crystal  symmetry  method  result
Co3NiFe4  Im-3m  MACE-MPA-0 (machine-learned potential)  formation enthalpy 0.0 eV per atom
MgYScAl  F-43m  HISS  C44 76.73 GPa; Poisson's ratio (Hill) 0.205; polycrystalline P-wave velocity 6.097 km s⁻¹; transverse sound velocity vt of the polycrystalline aggregate 3.713 km s⁻¹; Debye temperature from elastic constants 431.1 K
MgCd3Zn2Se6  P3m1  GGA-PBEsol  Debye temperature from elastic constants 206.6 K
NbRuMo2  F-43m  PET-OMAD-S (machine-learned potential)  polycrystalline P-wave velocity 5.908 km s⁻¹; transverse sound velocity vt of the polycrystalline aggregate 2.882 km s⁻¹; Debye temperature from elastic constants 387.8 K